Simulation summary

intermetallic WAg₃ (space group I4/mmm, No. 139)
functional: vdW-DF-cx
calculated band gap: 0.00 eV

MnTiO3 (space group R3c)
functional: DFT-PBEsol
calculated band gap: 0.80 eV

PbGeO₂ (space group P4mm, No. 99)
functional: PBE0@PBE
calculated band gap: 2.32 eV

marcasite FeS₂, (001) plane strained biaxially by +3%, remaining dimensions unchanged
functional: DFT (LDA)
calculated band gap: 0.67 eV

LiGaSSe (space group P3m1, No. 156)
functional: hybrid DFT (HSE06)
calculated band gap: 0.00 eV

ordered In₀.₂Al₀.₈Sb (space group R3m, No. 160), at 2 GPa
functional: r²SCAN+rVV10
calculated band gap: 1.07 eV

alpha-quartz SiO₂ (space group P3₂21, No. 154), biaxially strained by -0.75% in the (11-20) plane
functional: HSE03
calculated band gap: 7.48 eV
measured: unstrained SiO2 (hexagonal, P3121): band gap 8.9 eV (direct)

SnSi7C8 (space group P3m1), +2.4% biaxial strain in the (0001) plane
functional: HSEsol
calculated band gap: 1.86 eV